cobalt(IV) oxide (No. 12), for T = 300 K by r2SCAN+U+rVV10 -> v_median of heat carriers along the axis of smallest κ 1.5 km/s, median relaxation time τ of the heat carriers in the most thermally resistive direction 30 ps
KNaSi2O5 (P21/c), at 600 K by r²SCAN -> v_median of heat carriers along the axis of smallest κ 2.0 km/s, median relaxation time τ of the heat carriers in the most thermally resistive direction 2.3 ps